Computed values

At the r2SCAN level, PbPt$_{2}$Yb$_{2}$ [P4/mbm, No. 127] shows an average volume per atom of 22.1 Å³/atom.